## Y4AsP2 [P21/m], Lu substituting for Y (next to 4 P), 1 in 16
GGA-PBEsol results
density of electronic states g(E) within roughly 0.4 eV on either side of the Fermi level: 0.579 states/eV per atom

## monoclinic Zr2Nb2WC5 [Cm]
HSE12 results
density of electronic states g(E) within roughly 0.4 eV on either side of the Fermi level: 0.212 states/eV per atom

## monoclinic NiCu (001) surface [C2/m], thickness t = 8.5 Å
PET-OMat-S (machine-learned potential) results
surface energy: 1.96 J m⁻²

## tetragonal Nb3In (110) surface [P4/mmm], thickness t = 12.0 Å
r2SCAN+SOC results
surface energy: 1.91 J m⁻²

## cubic Sr4Sb3 [I-43d]
HSE06 results
density of electronic states g(E) within roughly 0.4 eV on either side of the Fermi level: 0.659 states/eV per atom

## Zn4Sn4AsP5Sb2 [P1]
r²SCAN results
electron band mass: 0.06 m_0

## cubic WMn4Al [F-43m], Re on the Mn site, 1 out of 16
PBEsol+DMFT results
maximum dynamically screened moment of a d shell in the paramagnetic state: 0.663 Bohr magnetons
highest instantaneous on-site magnetic moment of the d electrons: 2.064 Bohr magnetons

## In4GaAl3N8 [Pm], neutral In vacancy (site 4 of 4), 32-atom cell, from the pure elements
optB88-vdW results
remark: doubtful: it includes the strain energy of another functional's geometry
E_f: 5.75 eV